According to HSE06 hybrid DFT, an O vacancy with added N near the interface of amorphous Al2O3 on amorphous InGaZnO4 (1.6 Å into the amorphous InGaZnO4 from interface 2) (remark: one site in one model) has a net spin magnetic moment in charge state +2 of 1 μ_B, a N–O bond length, the shortest bond of the N atom, in charge state +2 of 1.358 Å, an IAO-based partial atomic charge on N at total charge +2 of -0.65 e and a Hirshfeld spin population of the most spin-polarized atom, N, charge state +2 of 0.65 μ_B. At the HSE06 hybrid DFT level, substitutional C on the S site in freestanding 1T-SnS<sub>2</sub> monolayer (remark: such sites, shapes and spins missed their lab check) shows a total spin magnetization for charge state -1 of 1 μ_B, a distance from C to the nearest Sn atom, charge state q = -1 of 2.17 Å and a C Bader charge, charge state -1 of -1.08 e. According to HSE06-D3(BJ) on r²SCAN+rVV10 geometries, one Br atom interacting with a free-standing 1H-WS<sub>2</sub> monolayer containing one V_S on its top face (saddle-point configuration for penetration) (remark: bonds of the sheet break open) has a net spin magnetisation of 1 μ_B and a calculated gap between the highest occupied and lowest unoccupied states at Γ for a sheet supercell of 80 atoms of 0.82 eV. According to HSE06 hybrid DFT, Fe_W + H adatom pair in a suspended 2H-WSe<sub>2</sub> monolayer (remark: the same atoms are lower as another defect; the spin is unsure; such sites, shapes and spins missed their lab check) has a total spin magnetization for charge state 0 of 3 μ_B. At the HSE06 hybrid DFT level, a regular Si-Si bond with added F near the interface of SiO2 on Si(001) (within non-crystalline SiO<sub>2</sub>, 0.2 Å from interface no. 2) (remark: one site in one model; the passivant doesn't stay bonded at the defect) shows a net spin magnetic moment in charge state 0 of 1 μ_B, a F–Si bond length, the shortest bond of the F atom, in charge state 0 of 1.64 Å, an IAO-based partial atomic charge on F at total charge 0 of -0.56 e and a Hirshfeld spin population of the most spin-polarized atom, Si, charge state 0 of 0.31 μ_B. At the HSE06 hybrid DFT level, interstitial hydrogen near the interface between amorphous HfO<sub>2</sub> and the underlying amorphous In<sub>2</sub>O<sub>3</sub> (host a-In<sub>2</sub>O<sub>3</sub>, depth from interface 2: 1.7 Å, bonded neighbors: 1 O at q = +1, 2 In at q = -1) (remark: one site in one model) shows a net spin magnetic moment in charge state -1 of 0.00 μ_B, a H–In bond length, the shortest bond of the H atom, in charge state -1 of 1.743 Å and an IAO-based partial atomic charge on H at total charge -1 of -0.17 e. According to HSE06 hybrid DFT, C on Si's site near the interface of SiO2 on 4H-SiC(1-100) (2.8 Å into the 4H-SiC from interface 1, at a site bonded to 4 C) (remark: one site in one model) has a net spin magnetic moment in charge state -1 of 1 μ_B, a C–C bond length, the shortest bond of the C atom, in charge state -1 of 1.572 Å, an IAO-based partial atomic charge on C at total charge -1 of -0.02 e and a Hirshfeld spin population of the most spin-polarized atom, C, charge state -1 of 0.47 μ_B. According to HSE06 hybrid DFT, an N-vacancy defect near the interface of pseudomorphically strained Al<sub>0.25</sub>Ga<sub>0.75</sub>N on GaN(0001) (6.2 Å inside GaN from its N-polar (000-1) interface with Al<sub>0.25</sub>Ga<sub>0.75</sub>N (interface 2), bonded to 4 Ga) (remark: one site in one model) has a net spin magnetic moment in charge state +3 of 0.00 μ_B and a shortest Ga-Ga distance across the vacancy in charge state +3 of 3.88 Å. According to HSE06 hybrid DFT, missing O atom near the interface of amorphous HfO<sub>2</sub> with amorphous InGaZnO<sub>4</sub> (2.7 Å deep in the a-InGaZnO<sub>4</sub> layer measured from interface 1, bonded to 1 Ga, 1 In and 1 Zn) (remark: one site in one model) has a net spin magnetic moment in charge state +2 of 0.00 μ_B and a shortest distance between neighboring atoms across the vacancy, Zn-In, charge state +2 of 3.25 Å. According to r²SCAN+rVV10, one H2 molecule on free-standing monolayer 1H-MoS2 with two S vacancies, one in each face and as close as they can be (dissociated and chemisorbed) (remark: one such state, which may not be the lowest) has a net spin magnetisation of 0.00 μ_B. According to HSE06-D3(BJ) on r²SCAN+rVV10 geometries, one O2 molecule on free-standing pristine graphene (in its physisorption well) has a net spin magnetisation of 2 μ_B. At the HSE06 hybrid DFT level, Si dangling bond back-bonded to two Si and one O near the interface of the HfO<sub>2</sub>/SiO<sub>2</sub>/Si(001) stack (depth 0.5 Å in the Si, lower (001) face against SiO<sub>2</sub>, interface 4) (remark: one site in one model) shows a net spin magnetic moment in charge state +1 of 0.00 μ_B, a Si–O bond length, the shortest bond of the Si atom, in charge state +1 of 1.595 Å and an IAO-based partial atomic charge on Si at total charge +1 of 0.85 e. According to HSE06 hybrid DFT, aluminum on the gallium site with added hydrogen near the interface of a-SiO<sub>2</sub> on a-InGaZnO<sub>4</sub> (within non-crystalline InGaZnO<sub>4</sub>, 2.6 Å from interface no. 1) (remark: one site in one model) has a net spin magnetic moment in charge state +1 of 0.00 μ_B. According to HSE06 hybrid DFT, Ga-for-Se substitution in a freestanding 2H-phase MoSe<sub>2</sub> monolayer (remark: such sites, shapes and spins missed their lab check) has a total spin magnetization for charge state +1 of 0.0 μ_B, a distance from Ga to the nearest Mo atom, charge state q = +1 of 3.36 Å, a Ga Bader charge, charge state +1 of 0.50 e, a total spin magnetization for charge state 0 of 3 μ_B, a distance from Ga to the nearest Mo atom, charge state q = 0 of 2.76 Å and a Ga Bader charge, charge state 0 of 0.32 e. According to HSE06 hybrid DFT, an adatom of Al on free-standing monolayer 1T-ZrS2 (remark: a carrier spreads over the cell; such sites, shapes and spins missed their lab check) has a total spin magnetization for charge state 0 of 1 μ_B, a distance from Al to the nearest S atom, charge state q = 0 of 2.60 Å, an elevation of the aluminum atom above the sheet's outer plane of atoms with charge 0 of 1.62 Å and an Al Bader charge, charge state 0 of 1.03 e. At the HSE06-D3(BJ) on r²SCAN+rVV10 geometries level, unsupported defect-free hexagonal BL SiO<sub>2</sub> carrying a single chlorine atom (in its as-landed position) shows a net spin magnetisation of 1 μ_B and a calculated gap between the highest occupied and lowest unoccupied states at Γ for a sheet supercell of 84 atoms of 2.70 eV. According to HSE06 hybrid DFT, I-for-Te substitution in a freestanding 2H-phase MoTe<sub>2</sub> monolayer (remark: may be a broken-symmetry spin state; such sites, shapes and spins missed their lab check) has a total spin magnetization for charge state 0 of 1 μ_B. According to HSE06 hybrid DFT, interstitial H near the interface of amorphous HfO2 on amorphous Al2O3 (1.4 Å into the amorphous Al2O3 from interface 2, bonded to 1 O at charge +1, bonded to 2 Hf at charge -1) (remark: one site in one model; its depth differs with its charge) has a net spin magnetic moment in charge state -1 of 0.00 μ_B, a H–Hf bond length, the shortest bond of the H atom, in charge state -1 of 1.9 Å and an IAO-based partial atomic charge on H at total charge -1 of -0.25 e. According to HSE06 hybrid DFT, Zn on B's site beside a vacancy of N in free-standing monolayer h-BN (remark: such sites, shapes and spins missed their lab check) has a total spin magnetization for charge state -1 of 1 μ_B, a distance from Zn to the nearest N atom, charge state q = -1 of 1.88 Å and a Zn Bader charge, charge state -1 of 0.72 e. At the HSE06 hybrid DFT level, an O vacancy near the interface of amorphous HfO2 on amorphous InGa3Zn2O8 (1.7 Å into the amorphous InGa3Zn2O8 from interface 2, at a site bonded to 2 Ga + 1 In + 1 Zn) (remark: one site in one model) shows a net spin magnetic moment in charge state 0 of 0.00 μ_B and a shortest Ga-Ga distance across the vacancy in charge state 0 of 2.43 Å. At the HSE06 hybrid DFT level, AsGaIn≡As• near Al<sub>2</sub>O<sub>3</sub> on As-terminated In<sub>0.5</sub>Ga<sub>0.5</sub>As(001) (bottom As-terminated (001) In<sub>0.5</sub>Ga<sub>0.5</sub>As/Al<sub>2</sub>O<sub>3</sub> interface #2, site 1.3 Å into In<sub>0.5</sub>Ga<sub>0.5</sub>As) (remark: one site in one model) shows a net spin magnetic moment in charge state -1 of 0.00 μ_B, an As–Ga bond length, the shortest bond of the As atom, in charge state -1 of 2.493 Å and an IAO-based partial atomic charge on As at total charge -1 of -0.14 e. According to HSE06 hybrid DFT, defect complex of an oxygen vacancy and an added hydrogen atom near the a-Al<sub>2</sub>O<sub>3</sub>/a-InGa<sub>3</sub>Zn<sub>2</sub>O<sub>8</sub> heterointerface (within non-crystalline Al<sub>2</sub>O<sub>3</sub>, 2.0 Å from interface no. 1) (remark: one site in one model) has a net spin magnetic moment in charge state +1 of 0.00 μ_B, a H–Al bond length, the shortest bond of the H atom, in charge state +1 of 1.669 Å and an IAO-based partial atomic charge on H at total charge +1 of -0.25 e. According to HSE06 hybrid DFT, O-vacancy defect near the interface between Al<sub>2</sub>O<sub>3</sub> and GaN(0001) (1.7 Å deep in a-Al<sub>2</sub>O<sub>3</sub> on N-face GaN (000-1), interface 2, 3 Al neighbours) (remark: one site in one model) has a net spin magnetic moment in charge state +2 of 0.00 μ_B and a shortest Al-Al distance across the vacancy in charge state +2 of 3.28 Å. According to HSE06 hybrid DFT, N-vacancy defect near the interface between SiO<sub>2</sub> and GaN(1-100) (6.2 Å deep in GaN, measured from interface 2, 4-fold coordinated by Ga) (remark: one site in one model) has a net spin magnetic moment in charge state +2 of 1 μ_B, a shortest Ga-Ga distance across the vacancy in charge state +2 of 3.46 Å and a Hirshfeld spin population of the most spin-polarized atom, Ga, charge state +2 of 0.16 μ_B. At the HSE06 hybrid DFT level, substitutional B at a Si dangling-bond site back-bonded to three N atoms near the SiO<sub>2</sub>/Si<sub>3</sub>N<sub>4</sub> interface (within non-crystalline Si<sub>3</sub>N<sub>4</sub>, 6.8 Å from interface no. 1) (remark: one site in one model) shows a net spin magnetic moment in charge state -2 of 0.00 μ_B, a B–N bond length, the shortest bond of the B atom, in charge state -2 of 1.462 Å and an IAO-based partial atomic charge on B at total charge -2 of 0.43 e. According to HSE06 hybrid DFT, V_O with NH added, near the amorphous Al<sub>2</sub>O<sub>3</sub>/amorphous InGaZn<sub>4</sub>O<sub>7</sub> interface (within non-crystalline Al<sub>2</sub>O<sub>3</sub>, 0.2 Å from interface no. 1) (remark: one site in one model; the passivant doesn't stay bonded at the defect) has a net spin magnetic moment in charge state +2 of 0.00 μ_B. At the HSE06 hybrid DFT level, an adatom of H on free-standing monolayer 2H-WS2 (remark: such sites, shapes and spins missed their lab check) shows a total spin magnetization for charge state +1 of 0.0 μ_B, a distance from H to the nearest S atom, charge state q = +1 of 1.35 Å, an elevation of the hydrogen atom above the sheet's outer plane of atoms with charge +1 of 1.25 Å, a H Bader charge, charge state +1 of 0.11 e, a total spin magnetization for charge state 0 of 1 μ_B and a distance from H to the nearest S atom, charge state q = 0 of 1.40 Å. According to HSE06 hybrid DFT, defect complex of an oxygen vacancy and an added nitrogen atom near the a-HfO<sub>2</sub>/a-InGaZn<sub>4</sub>O<sub>7</sub> heterointerface (within non-crystalline InGaZn<sub>4</sub>O<sub>7</sub>, 2.7 Å from interface no. 1) (remark: one site in one model) has a net spin magnetic moment in charge state +2 of 1 μ_B, a N–O bond length, the shortest bond of the N atom, in charge state +2 of 1.358 Å, an IAO-based partial atomic charge on N at total charge +2 of -0.70 e and a Hirshfeld spin population of the most spin-polarized atom, N, charge state +2 of 0.65 μ_B. At the HSE06 hybrid DFT level, near-interface V_O, monoclinic HfO<sub>2</sub>(001) on amorphous SiO<sub>2</sub> (d = 3.5 Å from interface 2 into the monoclinic HfO<sub>2</sub> layer, site with 3 Hf nearest neighbours) (remark: one site in one model) shows a net spin magnetic moment in charge state 0 of 0.00 μ_B and a shortest Hf-Hf distance across the vacancy in charge state 0 of 3.12 Å. According to HSE06 hybrid DFT, interstitial H near the interface of pseudomorphic Si0.75Ge0.25 on Si(001) (6.8 Å into the Si from interface 1, bonded to 2 Si at charge +1, bonded to 1 Si at charge -1) (remark: one site in one model) has a net spin magnetic moment in charge state +1 of 0.00 μ_B, a H–Si bond length, the shortest bond of the H atom, in charge state +1 of 1.585 Å and an IAO-based partial atomic charge on H at total charge +1 of -0.14 e. At the HSE06 hybrid DFT level, the in-layer Cu interstitial in free-standing InSe monolayer (remark: the same atoms are lower as another defect; a carrier spreads over the cell; such sites, shapes and spins missed their lab check) shows a total spin magnetization for charge state 0 of 1 μ_B, a distance from Cu to the nearest Se atom, charge state q = 0 of 2.38 Å and a Cu Bader charge, charge state 0 of 0.16 e. According to HSE06 hybrid DFT, SH on P's site in free-standing monolayer phosphorene (remark: such sites, shapes and spins missed their lab check) has a total spin magnetization for charge state 0 of 0.0 μ_B.